Simulation summary

* oxygen interstitial (O_i) in low-density amorphous InGaZnO4, density 5.24 g/cc, site with a peroxo bridge for q = 0, linking two Ga (1.94, 1.97 Å) on one O to Zn (1.97 Å) and In (2.34 Å) on the other: HSE06 (relaxed in HSE06) (remark: a learned potential made the glass; not checked against measurements, and a related check on crystals missed; one site in one model; includes a lasting rearrangement of the glass) (-/0) defect level below the bottom of the conduction band 0.79 eV, (2-/-) defect level below the bottom of the conduction band 1.04 eV, (2-/0) defect level above the top of the valence band 1.81 eV, (-/0) defect level above the top of the valence band 1.94 eV, (2-/-) defect level above the top of the valence band 1.69 eV